Simulation summary

According to DFT-LDA, polar orthorhombic (Pca21) ZrO2 with Ca on 3.12% of the cation sites and Mo on 3.12% of the cation sites (stress-free, one quasi-random Zr30CaMoO64 cell) (remark: not checked against measurements) has an orientationally averaged ε∞ of 5.61.
At the DFT (PBEsol) level, bismuth-doped tetragonal ZrO₂ (space group P42/nmc) with Bi on 12.5% of its cation sites and compensating vacancies on 3.12% of its O sites (zero stress, one Zr₂₈Bi₄O₆₂ special quasirandom structure (SQS)) (remark: not checked against measurements; the tetragonal cell is distorted, and is tetragonal only on average) shows an orientationally averaged ε∞ of 5.79.
According to DFT (r2SCAN), Ce-doped monoclinic HfO₂ (P21/c) with 12.5% of the cations substituted and the dopants clustered on neighboring sites (supercell of Hf₂₈Ce₄O₆₄, σij = 0 for all components) (remark: not checked against measurements) has an orientationally averaged ε∞ of 4.80.
At the DFT (r2SCAN) level, Nb:Hf₀.₅Zr₀.₅O₂, monoclinic P21/c, with Nb on 12.5% and compensating vacancies on 3.12% of the cation sites (zero stress, one Zr₁₄Hf₁₃Nb₄O₆₄ special quasirandom structure (SQS)) (remark: not checked against measurements) shows an orientationally averaged ε∞ of 4.85.
According to DFT (PBEsol), barium-doped HfO₂ in the polar Pca2_1 phase, Ba on 3.12% of cation sites with compensating V_O on 1.56% of O sites (zero stress, one Hf₃₁BaO₆₃ special quasirandom structure (SQS)) (remark: not checked against measurements) has an orientationally averaged ε∞ of 5.11.
At the DFT (PBEsol) level, Hf₀.₅Zr₀.₅O₂ with the monoclinic P21/c structure, Eu acceptors on 6.25% of the cation sublattice, O-site vacancies (1.56%) providing charge compensation (zero stress, one Hf₁₅Zr₁₅Eu₂O₆₃ special quasirandom structure (SQS)) (remark: not checked against measurements) shows an orientationally averaged ε∞ of 5.06.
According to DFT (PBEsol), strontium-doped tetragonal ZrO₂ (space group P42/nmc) with Sr on 6.25% of its cation sites and compensating vacancies on 3.12% of its O sites (polar-phase (001) in-plane lattice, ε∥ = 0%, this phase in its lowest-energy epitaxial orientation, single quasirandom Zr₃₀Sr₂O₆₂ supercell) (remark: not checked against measurements; the tetragonal cell is distorted, and is tetragonal only on average) has an orientationally averaged ε∞ of 5.36.
According to DFT (PBEsol), tetragonal (P42/nmc) HfO2 with Y on 3.12% of the cation sites, Gd on 3.12% of the cation sites and compensating vacancies on 1.56% of the O sites (stress-free, one quasi-random Hf30YGdO63 cell) (remark: not checked against measurements) has an orientationally averaged ε∞ of 5.13.
At the DFT (r2SCAN) level, t-phase ZrO₂ (space group P42/nmc) with 12.5 cation% Ti (zero stress, one Zr₂₈Ti₄O₆₄ special quasirandom structure (SQS)) (remark: not checked against measurements; the tetragonal cell is distorted, and is tetragonal only on average) shows an orientationally averaged ε∞ of 5.18.
At the hybrid DFT (HSE06) level, HfO₂ with the monoclinic P21/c structure, Mn acceptors on 9.38% of the cation sublattice, O-site vacancies (4.69%) providing charge compensation (zero stress, one Hf₂₉Mn₃O₆₁ special quasirandom structure (SQS)) (remark: not checked against measurements) shows an orientationally averaged ε∞ of 4.17.
At the DFT (PBEsol) level, calcium-doped tetragonal ZrO₂ (space group P42/nmc) with Ca on 9.38% of its cation sites and compensating vacancies on 4.69% of its O sites (zero stress, one Zr₂₉Ca₃O₆₁ special quasirandom structure (SQS)) (remark: not checked against measurements; the tetragonal cell is distorted, and is tetragonal only on average) shows an orientationally averaged ε∞ of 5.35.
At the DFT (r2SCAN) level, m-phase Hf₀.₅Zr₀.₅O₂ (P21/c) with a germanium content of 6.25% of all cations (zero stress, one Hf₁₅Zr₁₅Ge₂O₆₄ special quasirandom structure (SQS)) (remark: not checked against measurements) shows an orientationally averaged ε∞ of 4.67.
According to DFT (PBEsol), tetragonal (P42/nmc) Hf0.5Zr0.5O2 with Ba on 3.12% of the cation sites and compensating vacancies on 1.56% of the O sites (stress-free, one quasi-random Zr16Hf15BaO63 cell) (remark: not checked against measurements; the tetragonal cell is distorted, and is tetragonal only on average) has an orientationally averaged ε∞ of 5.35.
According to DFT-LDA, tetragonal (P42/nmc) HfO2 with Mg on 3.12% of the cation sites and compensating vacancies on 1.56% of the O sites (clamped to the polar phase's (111) plane at -2% biaxial strain, in its own lowest orientation, one quasi-random Hf31MgO63 cell) (remark: not checked against measurements; the tetragonal cell is distorted, and is tetragonal only on average) has an orientationally averaged ε∞ of 5.11.
According to DFT (r2SCAN), polar orthorhombic HfO₂ (space group 29) with a cation-site Ce fraction of 9.38% (zero stress, one Hf₂₉Ce₃O₆₄ special quasirandom structure (SQS)) (remark: not checked against measurements) has an orientationally averaged ε∞ of 4.93.
At the DFT-LDA level, monoclinic (P21/c) ZrO2 with Sc on 9.38% of the cation sites and V on 9.38% of the cation sites (stress-free, one quasi-random Zr26Sc3V3O64 cell) (remark: not checked against measurements) shows an orientationally averaged ε∞ of 5.70.
At the DFT-LDA level, tetragonal-phase ZrO₂ with space group P42/nmc (+1% biaxial strain relative to the polar phase's (111) plane, lowest-energy orientation for this phase) (remark: not checked against measurements) shows an orientationally averaged ε∞ of 5.57.
According to r2SCAN+rVV10, tetragonal ZrO₂:Si,Ce (P42/nmc, 6.25% Si and 6.25% Ce relative to all cations) (zero stress, one Zr₂₈Si₂Ce₂O₆₄ special quasirandom structure (SQS)) (remark: not checked against measurements; the tetragonal cell is distorted, and is tetragonal only on average; the cell is held, and may deform if free) has an orientationally averaged ε∞ of 5.09.
At the DFT (PBEsol) level, ZrO₂ with the monoclinic P21/c structure, Al acceptors on 12.5% of the cation sublattice, O-site vacancies (3.12%) providing charge compensation (zero stress, one Zr₂₈Al₄O₆₂ special quasirandom structure (SQS)) (remark: not checked against measurements) shows an orientationally averaged ε∞ of 5.07.
At the r2SCAN+rVV10 level, polar orthorhombic (Pca21) ZrO2 with Gd on 12.5% of the cation sites and compensating vacancies on 3.12% of the O sites (stress-free, one quasi-random Zr28Gd4O62 cell) (remark: not checked against measurements; a more distorted form of the stress-free polar phase is lower) shows an orientationally averaged ε∞ of 4.88.
At the hybrid DFT (HSE06) level, polar orthorhombic (Pca21) HfO2 with Ba on 3.12% of the cation sites and Nb on 6.25% of the cation sites (stress-free, one quasi-random Hf29Nb2BaO64 cell) (remark: not checked against measurements) shows an orientationally averaged ε∞ of 4.50.
According to r2SCAN+rVV10, ZrO₂ with the monoclinic P21/c structure, Ni acceptors on 9.38% of the cation sublattice, O-site vacancies (4.69%) providing charge compensation (zero stress, one Zr₂₉Ni₃O₆₁ special quasirandom structure (SQS)) (remark: not checked against measurements) has an orientationally averaged ε∞ of 4.82.
According to DFT (PBEsol), tetragonal (P42/nmc) ZrO2 with Gd on 12.5% of the cation sites and F on 6.25% of the anion sites (stress-free, one quasi-random Zr28Gd4O60F4 cell) (remark: not checked against measurements; the tetragonal cell is distorted, and is tetragonal only on average) has an orientationally averaged ε∞ of 5.29.
At the DFT (r2SCAN) level, tetragonal (P42/nmc) HfO2 with uncompensated vacancies on 3.12% of the O sites (clamped to the polar phase's (001) plane at 0% biaxial strain, in its own lowest orientation, Hf32O62 cell) (remark: not checked against measurements; the tetragonal cell is distorted, and is tetragonal only on average) shows an orientationally averaged ε∞ of 5.07.